Simulation summary

Q: What does HISS give for tetragonal Pb2Fe2OS2F2 (space group I4/mmm) (-3% biaxial strain in the (001) plane, other dimensions held)?
A: The highest spin magnetic moment among all atomic sites is 3.448 Bohr magnetons, the strain energy per atom is 25.22 meV per atom and the mean biaxial stress (tension positive) is -8.677 GPa.

Q: What does r²SCAN+D3(BJ) give for CdI2-type VI2 (space group P-3m1) (+1.5% uniaxial strain along [1-100])?
A: The highest spin magnetic moment among all atomic sites is 2.819 Bohr magnetons, the strain energy per atom is 1.246 meV per atom and the uniaxial tensile stress (negative in compression) is 0.824 GPa.

Task: estimate the r²SCAN+SOC result for Li3CeBi2 (space group P-3m1) (-0.75% biaxial strain in the (10-10) plane).
Answer: highest spin magnetic moment among all atomic sites 1.012 Bohr magnetons and magnitude of the largest atomic orbital magnetic moment 0.226 Bohr magnetons

Task: estimate the hybrid DFT (HSE06) result for rhombohedral CaMnF6 (space group R-3) (+1% biaxial strain in the (0001) plane).
Answer: highest spin magnetic moment among all atomic sites 2.645 Bohr magnetons

Q: What does mBEEF give for monoclinic V3GaO8 (space group Cm) (-2.4% uniaxial strain along [010])?
A: The highest spin magnetic moment among all atomic sites is 1.034 Bohr magnetons.

Task: estimate the optB86b-vdW+U result for trigonal LaMnSbO6 (space group P312) (-3% biaxial strain in the (10-10) plane).
Answer: highest spin magnetic moment among all atomic sites 2.981 Bohr magnetons

Q: What does r²SCAN+rVV10 give for orthorhombic CsRb3Fe2O4 (space group Amm2)?
A: The highest spin magnetic moment among all atomic sites is 3.112 Bohr magnetons.

Task: estimate the v2-sregTM result for monoclinic Gd3Na2InS6 (space group C2/m).
Answer: highest spin magnetic moment among all atomic sites 6.792 Bohr magnetons

Task: estimate the SCAN+rVV10 result for stannite Cu2CoSnSe4.
Answer: highest spin magnetic moment among all atomic sites 2.175 Bohr magnetons

Q: What does PBEsol+U give for rhombohedral CdMn2SnO6 (space group R3)?
A: The highest spin magnetic moment among all atomic sites is 4.560 Bohr magnetons.

Q: What does hybrid DFT (HSE06) give for FeRhF6 (space group R-3)?
A: The highest spin magnetic moment among all atomic sites is 4.262 Bohr magnetons.

Task: estimate the r²SCAN+rVV10 result for trigonal CaMgVI6 (space group P312) (+1% biaxial strain in the (0001) plane).
Answer: highest spin magnetic moment among all atomic sites 2.657 Bohr magnetons

Q: What does DFT (LDA) give for NiY2SiO6 (space group R-3)?
A: The highest spin magnetic moment among all atomic sites is 1.546 Bohr magnetons.

Task: estimate the mBJ result for tetragonal AgMn2InTe4 (space group I-42m) (-0.75% biaxial strain in the (001) plane).
Answer: highest spin magnetic moment among all atomic sites 4.165 Bohr magnetons

Task: estimate the OFR2 result for tetragonal Li3UO4 (space group I4/mmm) (+1% uniaxial strain along [100]).
Answer: highest spin magnetic moment among all atomic sites 1.050 Bohr magnetons, strain energy per atom 0.391 meV per atom and uniaxial tensile stress (negative in compression) 2.088 GPa

Q: What does hybrid DFT (HSE06) give for trigonal CaVZnF6 (space group P312)?
A: The highest spin magnetic moment among all atomic sites is 2.450 Bohr magnetons.

Task: estimate the PBEsol+SOC result for VInF3 (space group Pm-3m) (-3% biaxial strain in the (111) plane).
Answer: highest spin magnetic moment among all atomic sites 2.580 Bohr magnetons and magnitude of the largest atomic orbital magnetic moment 0.037 Bohr magnetons

Q: What does HSE06+D3(BJ) give for FeAs2O (space group Pmc21) (-2.4% uniaxial strain along [100])?
A: The highest spin magnetic moment among all atomic sites is 3.504 Bohr magnetons.

Q: What does PBEsol+SOC give for cubic Ba2RuInO6 (space group Fm-3m) (remark: not the ground state)?
A: The highest spin magnetic moment among all atomic sites is 1.863 Bohr magnetons and the magnitude of the largest atomic orbital magnetic moment is 0.040 Bohr magnetons.

Q: What does WC give for Sr2CrNbO6 (space group C2/m) (at 2 GPa) (remark: not the ground state)?
A: The highest spin magnetic moment among all atomic sites is 2.537 Bohr magnetons.

Task: estimate the PBEsol+SOC result for M'-GdTaO4 (+3% shear strain between [010] and [100]).
Answer: highest spin magnetic moment among all atomic sites 6.742 Bohr magnetons and magnitude of the largest atomic orbital magnetic moment 0.015 Bohr magnetons

Q: What does HISS give for tetragonal Cs2MnF5 (space group P4/mmm)?
A: The highest spin magnetic moment among all atomic sites is 3.472 Bohr magnetons.

Task: estimate the hybrid DFT (HSE06) result for rhombohedral MnS2 (space group R-3m).
Answer: highest spin magnetic moment among all atomic sites 3.386 Bohr magnetons
Measurements on MnS2 (pyrite, Pa-3) find an ordered moment of 5 μB (for Mn).

Task: estimate the DFT (r2SCAN) result for cubic Ba2FeSbO6 (space group Fm-3m) (remark: not the ground state).
Answer: highest spin magnetic moment among all atomic sites 4.066 Bohr magnetons

Q: What does DFT (r2SCAN) give for monoclinic Co2As2O7 (space group C2/m) (at 15 GPa)?
A: The highest spin magnetic moment among all atomic sites is 2.623 Bohr magnetons.

Q: What does HISS give for HgMnSeTe (space group P3m1) (remark: not the ground state)?
A: The highest spin magnetic moment among all atomic sites is 4.622 Bohr magnetons.

Task: estimate the TASK result for rhombohedral CdNiC2O6 (space group R-3) (+1% biaxial strain in the (0001) plane).
Answer: highest spin magnetic moment among all atomic sites 1.744 Bohr magnetons

Task: estimate the PBEsol+U+SOC result for tetragonal Fr2MoOI5 (space group I4mm) (remark: not the ground state).
Answer: highest spin magnetic moment among all atomic sites 1.049 Bohr magnetons and magnitude of the largest atomic orbital magnetic moment 0.119 Bohr magnetons

Task: estimate the vdW-DF2 result for orthorhombic CoAlF5 (space group Immm).
Answer: highest spin magnetic moment among all atomic sites 2.709 Bohr magnetons

Task: estimate the LDA+U result for triclinic CuAgSe4O10 (space group P-1).
Answer: highest spin magnetic moment among all atomic sites 0.000 Bohr magnetons

Task: estimate the PBEsol+U+SOC result for zircon-type GdAsO4.
Answer: highest spin magnetic moment among all atomic sites 6.809 Bohr magnetons and magnitude of the largest atomic orbital magnetic moment 0.007 Bohr magnetons

Task: estimate the hybrid DFT (HSE06) result for tetragonal MnPbSeTe (space group P4mm) (remark: not the ground state).
Answer: highest spin magnetic moment among all atomic sites 4.600 Bohr magnetons